compound & case & method & remark & log10 of the rate coefficient for molecular desorption in s⁻¹ at 150 °C \\
\hline
amorphous SiO$_2$ film surface with an areal OH density of 4.1/nm² & tetrakis(dimethylamido)hafnium adsorbed on a full inhibitor layer of acetic acid (bound by AcOH + OH* → C2H3O2* + H2O; 3.4 per nm²), 1.45 nm² cell & transition-state theory on HSE06-D3(BJ)//r²SCAN+rVV10 & not checked against measurements; one patch of a glass that a learned potential made; the slab has a lower form; with estimated vibrations & 12.1 \\